Calculated properties

Compound & Symmetry & Method & Result \\
\hline
orthorhombic Ti$_3$Mo$_2$Pt & Cmmm, #65 & DFT-r2SCAN & Ti 3d PDOS at E$_F$ (states/eV/Ti atom) 0.63; Mo 4d PDOS at E$_F$ (states/eV/Mo atom) 0.79; Pt 5d PDOS at E$_F$ (states/eV/Pt atom) 0.23 \\
monoclinic BaPt$_2$Sb$_2$ & C2/m, #12 & DFT-r2SCAN & Ba 5d PDOS at E$_F$ (states/eV/Ba atom) 0.42; Pt 5d PDOS at E$_F$ (states/eV/Pt atom) 0.37; Sb 5s PDOS at E$_F$ (states/eV/Sb atom) 0.062; Sb 5p PDOS at E$_F$ (states/eV/Sb atom) 0.48 \\
monoclinic Ca$_3$PtSn$_3$ & C2/m, #12 & DFT-r2SCAN & Ca 3d PDOS at E$_F$ (states/eV/Ca atom) 0.22; Pt 5d PDOS at E$_F$ (states/eV/Pt atom) 0.23; Sn 5s PDOS at E$_F$ (states/eV/Sn atom) 0.018; Sn 5p PDOS at E$_F$ (states/eV/Sn atom) 0.30 \\
tetragonal Mg$_4$NiAu$_3$ & P4/mmm, #123 & DFT-r2SCAN & Ni 3d PDOS at E$_F$ (states/eV/Ni atom) 0.59; Au 5d PDOS at E$_F$ (states/eV/Au atom) 0.044 \\
hexagonal MgHf$_2$Zn$_6$ & P6/mmm, #191 & DFT-r2SCAN & Hf 5d PDOS at E$_F$ (states/eV/Hf atom) 0.92; Zn 3d PDOS at E$_F$ (states/eV/Zn atom) 0.013 \\
CuSc6S4 & Cmcm & DFT-r2SCAN & Cu 3d PDOS at E$_F$ (states/eV/Cu atom) 0.13; Sc 3d PDOS at E$_F$ (states/eV/Sc atom) 0.78; S 3p PDOS at E$_F$ (states/eV/S atom) 0.057 \\
tetragonal Cu$_2$AuInS$_4$ & I$\bar{4}$2m, #121 & DFT-r2SCAN & Cu 3d PDOS at E$_F$ (states/eV/Cu atom) 0.72; Au 5d PDOS at E$_F$ (states/eV/Au atom) 0.76; In 5s PDOS at E$_F$ (states/eV/In atom) 0.019; In 5p PDOS at E$_F$ (states/eV/In atom) 0.081; S 3p PDOS at E$_F$ (states/eV/S atom) 0.77 \\
monoclinic Ba$_8$PtAgAu$_2$ & P2/m, #10 & DFT-r2SCAN & Ba 5d PDOS at E$_F$ (states/eV/Ba atom) 0.75; Pt 5d PDOS at E$_F$ (states/eV/Pt atom) 0.056; Ag 4d PDOS at E$_F$ (states/eV/Ag atom) 0.014; Au 5d PDOS at E$_F$ (states/eV/Au atom) 0.022 \\